First-principles data

crystal, space group, functional, magnetic moment [μB/atom]
Ca₇Zn₈Os(CO₃)₁₆, "R3̄, no. 148", DFT (r2SCAN), 0.00